Formula & Space group & Theory & Bulk modulus B [GPa] \\
\hline
copper vanadium oxide CuVO3 & R3c, rhombohedral & r²SCAN+U & 139 \\
L12-ordered Mn3Ir & - & r²SCAN & 144 \\
NaMnMoO4F & C2/c & r²SCAN+U & 59 \\
NiSbO3 & R-3, rhombohedral & r²SCAN+U & 154 \\
erbium manganese silicide Er2Mn3Si & R-3m, rhombohedral & r²SCAN & 71 \\
KP3I4 & P21/c & r²SCAN+rVV10 & 12 \\
lanthanum zirconium technetium oxide La8Zr5Tc3O28 & R-3m, rhombohedral & r²SCAN & 176 \\
V3CP & Pnma, orthorhombic & r²SCAN & 236 \\
Li4Ni3Pd3Nb2O16 & C2/m, monoclinic & r²SCAN+U & 143 \\
calcium magnesium oxide Ca2MgO3 & P-3m1, trigonal & r²SCAN & 129 \\
Cu9Si12CO32F6 & P-1, triclinic & r²SCAN+U+rVV10 & 61 \\
V3CN2 & P63/mmc, hexagonal & r²SCAN & 331 \\